Simulation summary

We ran WC on Au<sub>2</sub>GaTe<sub>3</sub> (gold gallium telluride) (space group Cc) and found that its calculated band gap is 0.00 eV.

We ran MEAM (force field) on the (010) surface of Fe3CoNi6 (space group P21/m) (8.0 Å film) and found that its surface energy is 1.89 J/m2.

When a neutral O vacancy (site 2 of 3) in Ta<sub>2</sub>O<sub>5</sub> (tantalum oxide) (space group Cmcm) (42-atom supercell) is calculated with r²SCAN, the mean outward shift of the defect site's first shell of neighbours is 0.291 Å and the largest shift of a host atom is 1.204 Å.

We ran HISS on a neutral B vacancy (9-fold site) in MoMn2B4 (space group Immm) (35-atom cell) and found that its density of states within about 0.4 eV of the Fermi level is 0.228 states/eV per atom, its spin polarisation near the Fermi level is 3.67 %, its net spin moment of the cell is 29.56 μB and its largest spin moment on one atom is 3.455 μB.

When a Mo-on-Cr substitution in FrCrN<sub>2</sub> (francium chromium nitride) (space group Fd-3m) (1 in every 8 substituted) is calculated with optB88-vdW (remark: doubtful: it includes the strain energy of another functional's geometry), the substitution energy is -0.31 eV.

When a (110)-oriented surface of ordered Zr<sub>0.5</sub>Ti<sub>0.5</sub>O<sub>2</sub> (space group I4<sub>1</sub>md) (film thickness 9.4 Å) is calculated with HSE06, the surface energy is 0.88 J/m2.

We ran r²SCAN on MnNiCu<sub>2</sub> intermetallic (space group I-4m2) and found that its volume is 11.8 Å³/atom.

We ran HSE06 on a (100)-oriented surface of Gd<sub>2</sub>Te<sub>3</sub> (gadolinium telluride) (space group Pnma) (film thickness 17.9 Å) and found that its calculated band gap is 0.46 eV.

We ran PBEsol on a neutral Sc vacancy (next to 3 Ga, 3 Sb and 8 Sc) in Sc10Ga3Sb3 (space group P-62m) (32-atom cell, from the pure elements) and found that its defect formation energy is 2.17 eV.

When a (11-20)-oriented surface of BaInGe (barium indium germanide) (space group P3m1) (film thickness 11.4 Å) is calculated with HSE06 (remark: doubtful: it includes the strain energy of another functional's geometry), the surface energy is 0.59 J/m2.

When a (10-10)-oriented surface of TiCoGe (titanium cobalt germanide) (space group P6<sub>3</sub>mc) (film thickness 6.9 Å) is calculated with r²SCAN, the work function is 4.69 eV.

We ran PET-MAD-S 1.6 (machine-learned potential) on a (110)-oriented surface of MgZrIrAl intermetallic (space group F-43m) (film thickness 4.5 Å) and found that its surface energy is 1.27 J/m2.

When trigonal InNa<sub>3</sub>Cl<sub>6</sub> (space group P-31c) is calculated with HSE06, the volume is 26.3 Å³/atom.

When MgLaNi<sub>2</sub>Ga<sub>2</sub> intermetallic (space group P-3m1) is calculated with r²SCAN, the volume is 18.0 Å³/atom.

When 4H-Ge (space group P63/mmc) is calculated with HSEsol+SOC, the calculated widest gap near the Fermi level is 0.529 eV and the calculated gap between filled and empty levels is 0.529 eV.

We ran r²SCAN on a neutral Al vacancy (site 3 of 3) in In3GaAl3As7 (space group Imm2) (28-atom cell) and found that its calculated widest gap near the Fermi level is 0.539 eV and its calculated gap between filled and empty levels is 0.000 eV.